DFT results

a single Ni adatom on Si(111), with one CH3 on each top Si atom, unreacted with the surface / HSE06+D3(BJ)//r2SCAN+rVV10 (remark: the same calculation in r2SCAN+rVV10 missed its lab check; an atom lies within the surface) / −E_ads, relative to the free atom (positive for stable adsorption): 3.20 eV